{"formula": "4H-silicon carbide", "sg": "P6_3mc", "case": "Be on the Si site (Be_Si), 4H polytype, hexagonal (h) Si site, charge -2", "xc": "r²SCAN", "smallest eigenvalue of the on-site force-constant matrix of Be [eV/Å²]": 10.0, "middle eigenvalue of the on-site force-constant matrix of Be [eV/Å²]": 10.6, "maximum principal value of the onsite force-constant tensor Φii of the beryllium atom [eV/Å²]": 10.6}
{"formula": "indium gallium zinc oxide", "sg": "R3m", "case": "Be on the Zn site (Be_Zn), ordered model, neutral", "xc": "r²SCAN", "smallest eigenvalue of the on-site force-constant matrix of Be [eV/Å²]": 9.1, "middle eigenvalue of the on-site force-constant matrix of Be [eV/Å²]": 9.1, "maximum principal value of the onsite force-constant tensor Φii of the beryllium atom [eV/Å²]": 10.2}
{"formula": "diamond cubic Si", "sg": "Fd-3m", "case": "Be on Si's site, charge -2", "xc": "PBEsol", "Be self-force constant (same in all directions) [eV/Å²]": 9.8}
{"formula": "sphalerite zinc selenide", "case": "Be on the Zn site (Be_Zn), neutral", "xc": "r²SCAN", "remark": "a lower structure may have been missed; this charge state may not be the stable one", "Be self-force constant (same in all directions) [eV/Å²]": 6.0}
{"formula": "AlSb", "sg": "F-43m", "case": "Be on Al's site, charge -1", "xc": "HSE06", "Be self-force constant (same in all directions) [eV/Å²]": 6.1}